AlB3P2As2 [Cmm2]
functional: LAK
electron band mass: 0.52 m_e

CoNiCu [P3m1]
functional: r²SCAN
V/N: 10.9 Å3/atom